cleavage of the Si–O bond by aqueous HF$_2$⁻ in the Si(OSiH$_3$)F$_2$-OSiH$_3$ cluster model of SiO$_2$, 1 further explicit water, etchant at 1 mol/L, associative path
functional: ωB97M-V/C-PCM//B3LYP-D4
remark: this method missed its lab check; with so few waters the barrier may be far off
maximum Gibbs energy rise from the reactants or any minimum to a later transition state at 25 °C: 38.3 kJ/mol
log10 of the pseudo-first-order Eyring rate constant per bond in s⁻¹ at 25 °C and 1 mol/L etchant: 6.1

reaction of H$_3$PO$_4$ with Si(OH)$_3$–OSi(OH)$_2$F (model compound for SiO$_2$) that cleaves the Si–O linkage in aqueous solution, 3 further explicit waters, etchant at 1 mol/L, associative path
functional: ωB97M-V/C-PCM//B3LYP-D4
remark: this method missed its lab check
maximum Gibbs energy rise from the reactants or any minimum to a later transition state at 25 °C: 74.5 kJ/mol
log10 of the pseudo-first-order Eyring rate constant per bond in s⁻¹ at 25 °C and 1 mol/L etchant: -0.3

OH⁻-mediated scission of the Si–O bond of the SiO$_2$ cluster model Si(OSiH$_3$)$_2$(OH)-OH in water, 3 further explicit waters, etchant at 1 mol/L, associative path
functional: ωB97M-V/SMD//B3LYP-D4
remark: this method missed its lab check
maximum Gibbs energy rise from the reactants or any minimum to a later transition state at 25 °C: 56.0 kJ/mol
log10 of the pseudo-first-order Eyring rate constant per bond in s⁻¹ at 25 °C and 1 mol/L etchant: 3.0
log10 of the dilute-limit bimolecular TST rate constant per bond in M⁻¹ s⁻¹ at 25 °C: 5.5

aqueous cleavage of the Si-Si bond of Si(OH)-Si at a corner of a ten-atom cage cut from silicon and capped with H, as on a (111) face (a cluster model of silicon) by water (helped by H3PO4), 3 further explicit waters, etchant at 1 mol/L, associative path
functional: r2SCAN-D4/SMD//B3LYP-D4
remark: this method missed its lab check
maximum Gibbs energy rise from the reactants or any minimum to a later transition state at 25 °C: 94.2 kJ/mol
log10 of the pseudo-first-order Eyring rate constant per bond in s⁻¹ at 25 °C and 1 mol/L etchant: -3.7

aqueous-phase In–O bond scission by HF$_2$⁻ in the indium silicate model cluster [In(OH)$_3$-OSi(OH)$_3$]⁻, 3 further explicit waters, etchant at 1 mol/L, a path on which the metal first binds the new group
functional: ωB97M-V/C-PCM//B3LYP-D4
remark: this method missed its lab check; continuum solvation is poor at so high a charge; the metal has fewer neighbors than in many solids, so may react far more easily than its film; the metal may hold too few waters; ωB97M-V's barriers on metals are below measured ones; forms with a further bridge, which can be much lower, were left out
maximum Gibbs energy rise from the reactants or any minimum to a later transition state at 25 °C: 28.2 kJ/mol
log10 of the pseudo-first-order Eyring rate constant per bond in s⁻¹ at 25 °C and 1 mol/L etchant: 7.8

reaction of H$_3$PO$_4$ with Si(OSiH$_3$)(OH)$_2$–OSiH$_3$ (model compound for SiO$_2$) that cleaves the Si–O linkage in aqueous solution, 2 further explicit waters, etchant at 1 mol/L, associative path
functional: ωB97M-V/C-PCM//B3LYP-D4
remark: this method missed its lab check
maximum Gibbs energy rise from the reactants or any minimum to a later transition state at 25 °C: 69.9 kJ/mol
log10 of the pseudo-first-order Eyring rate constant per bond in s⁻¹ at 25 °C and 1 mol/L etchant: 0.5

reaction of the F⁻ anion with Si(OH)F$_2$–OSiH$_3$ (model compound for SiO$_2$) that cleaves the Si–O linkage in water, 4 further explicit waters, etchant at 1 mol/L, associative path
functional: DLPNO-CCSD(T)/CBS//B3LYP-D4 plus ωB97M-V/SMD solvation
remark: this method missed its lab check
maximum Gibbs energy rise from the reactants or any minimum to a later transition state at 25 °C: 76.1 kJ/mol
log10 of the pseudo-first-order Eyring rate constant per bond in s⁻¹ at 25 °C and 1 mol/L etchant: -0.5

reaction of the F⁻ anion with SnF$_3$–OSn(OH)$_3$ (model compound for SnO$_2$) that cleaves the Sn–O linkage in water, 3 further explicit waters, etchant at 1 mol/L, a path on which the metal first binds the new group
functional: PBE0-D3(BJ)/SMD//B3LYP-D4
remark: this method missed its lab check; rough, as its top isn't a saddle; the metal has fewer neighbors than in many solids, so may react far more easily than its film; the metal may hold too few waters; ωB97M-V's barriers on metals are below measured ones; forms with a further bridge, which can be much lower, were left out
maximum Gibbs energy rise from the reactants or any minimum to a later transition state at 25 °C: 75.9 kJ/mol
log10 of the pseudo-first-order Eyring rate constant per bond in s⁻¹ at 25 °C and 1 mol/L etchant: -0.5